a-InGaZnO₄, O atom (bonded to 2 In and 1 Ga; 2.82 Å from the defect) at an O vacancy (charge 0; the missing O was bonded to 3 In and 1 Zn; nearest metals In at 1.5 Å, In at 2.0 Å, In at 2.4 Å, Zn at 2.5 Å and Zn at 3.1 Å); DFT (r2SCAN) (remark: not checked against measurements; a learned potential made the glass; with the core hole its sign may differ); initial-state O 1s binding-energy shift (relative to its element's mean in the defect-free film) -0.03 eV; initial-state O 1s binding-energy shift (relative to the same atom without the defect) 0.14 eV